Calculated properties

Crystal; System; Theory; Remark; Isotropic hyperfine interaction constant of the ¹⁷O nucleus [MHz]; Principal ¹⁷O hyperfine coupling constant of smallest magnitude [MHz]; Principal ¹⁷O hyperfine coupling constant of intermediate magnitude [MHz]; Largest-magnitude ¹⁷O A-tensor principal component [MHz]
low-density amorphous InGaZnO4 (5.24 g/cm³); "O atom (neighbours Ga at 1.93 Å (which has 4 O), Zn at 1.97 Å (4 O), Zn at 2.01 Å (4 O), In at 2.33 Å (4 O); 3.27 Å from the defect) at an O vacancy holding one H (charge 0; as H on metal; the missing O was bonded to 1 In, 1 Ga and 1 Zn; nearest metals Ga at 1.9 Å, Zn at 2.3 Å, In at 2.3 Å, Zn at 2.7 Å and In at 3.2 Å)"; LAK on r2SCAN geometries; "not checked against measurements; a learned potential made the glass; it may ionize in a larger cell; this form is never the stable one in HSE06"; -118; -106; -107; -141